DFT (PBE) predicts that a neutral O interstitial in Ta in Im-3m (32-atom cell, from the pure elements) has a ΔE_f of -3.5 eV.

DFT (PBE) gives a neutral missing N atom (site 2 of 3) in HfZr5N6 in P-6m2 (36-atom cell, from the pure elements) a ΔE_f of 3.1 eV.